DFT results

crystal & symmetry & system & functional & remark & result & expt. \\
\hline
BaTiO3 & Pm & - & DFT-HSE06 & - & calculated band gap 3.3 eV & BaTiO3 (P4mm): band gap 3.25 eV \\
TiSi (titanium monosilicide) & No. 65 & -1.5% biaxial strain in the (001) plane & DFT-PBE & without LO-TO splitting & top optical phonon 353 cm⁻¹ & - \\
As5Ga7P2 & No. 160 & - & DFT-PBEsol & - & mean electron mass 0.05 electron masses & - \\
CNTaTi & No. 160 & - & DFT-PBEsol & - & energy of formation -1.2 eV per atom & - \\